Calculated properties

We ran PBEsol+U on an ultrathin sheet of SnGeRhVTe6 (+4.8% biaxial strain in its plane) and found that its largest spin moment on one atom is 2.188 μB.